Calculations on the loss of one H atom from adsorbed CF3CHO to the Ru(0001) surface, leaving CF3CO* and H* with r2SCAN+rVV10//rev-vdW-DF2 (remark: the same calculation in rev-vdW-DF2 missed its lab check) yield a barrier height from the adsorbed reactant to the transition state of 0.25 eV and an Ea,app (from the gas-phase reactant) of -1.69 eV.

Calculations on SiHSiH* → 2 SiH* on Mo(321) with RPBE//rev-vdW-DF2 yield a barrier height from the adsorbed reactant to the transition state of 0.47 eV.